Simulation summary

zirconium germanide ZrGe5 (space group Cmcm, no. 63), no spin
functional: r²SCAN
formation energy: -0.17 eV atom⁻¹

Pb2InGaTe5 (space group P21/c)
functional: r2SCAN+rVV10
formation energy: -0.39 eV atom⁻¹

platinum titanium fluoride PtTiF4 (space group P-1, no. 2)
functional: r2SCAN+U
formation energy: -2.92 eV atom⁻¹

MgV8O20 (space group Pm)
functional: r2SCAN+rVV10
formation energy: -2.56 eV atom⁻¹

magnesium zinc gallium nitride MgZn2GaN3 (space group P63mc, no. 186)
functional: r²SCAN
formation energy: -0.40 eV atom⁻¹

barium copper tantalum telluride Ba2CuTaTe5 (space group Pm, no. 6)
functional: r²SCAN
formation energy: -1.03 eV atom⁻¹

intermetallic CoZn2In (space group P42/mnm, no. 136)
functional: r²SCAN
formation energy: 0.04 eV atom⁻¹

barium cobalt nitride Ba2CoN (space group I4/mcm, no. 140)
functional: PBEsol
formation energy: -0.44 eV atom⁻¹

cobalt aluminum boride CoAlB (space group Pnma, no. 62)
functional: r²SCAN
formation energy: -0.29 eV atom⁻¹

titanium copper phosphide TiCu3P2 (space group R-3m, no. 166)
functional: r2SCAN+rVV10
formation energy: -0.41 eV atom⁻¹

beryllium nickel hafnium sulfide BeNiHfS4 (space group I4/mcm, no. 140)
functional: r2SCAN+rVV10
formation energy: -0.99 eV atom⁻¹

iron silicide Fe13Si2 (space group P-1, no. 2)
functional: r²SCAN
formation energy: -0.12 eV atom⁻¹

SrNbO2 (space group P-1)
functional: r²SCAN
formation energy: -2.61 eV atom⁻¹

Mg2VO4 (space group I41/amd)
functional: r2SCAN+U
formation energy: -2.79 eV atom⁻¹

cubic perovskite SrCuO3
functional: r²SCAN
formation energy: -1.53 eV atom⁻¹

Ge2SiP4 (space group C2/m, no. 12)
functional: r2SCAN+rVV10
formation energy: -0.06 eV atom⁻¹

platinum chromium oxide Pt2CrO7 (space group P21, no. 4)
functional: r2SCAN+rVV10
formation energy: -0.96 eV atom⁻¹

silver rhodium hafnium oxide Ag3RhHfO5 (space group C2/m, no. 12)
functional: r²SCAN
formation energy: -1.41 eV atom⁻¹

tungsten germanide W6Ge (space group P4/mmm, no. 123)
functional: r²SCAN
formation energy: 0.19 eV atom⁻¹

cesium praseodymium nitride Cs3PrN2 (space group P-421m, no. 113)
functional: r²SCAN
formation energy: -0.50 eV atom⁻¹

intermetallic Co3Ni (space group P63/mmc, no. 194)
functional: PBEsol
formation energy: -0.03 eV atom⁻¹

AlTi2N3 (space group P4/mmm)
functional: r²SCAN
formation energy: -1.65 eV atom⁻¹

Ge2ON2 (space group Pmma, no. 51)
functional: r²SCAN
formation energy: -0.11 eV atom⁻¹

sodium lithium nitride NaLi3N (space group Fd-3m, no. 227)
functional: r²SCAN
formation energy: -0.14 eV atom⁻¹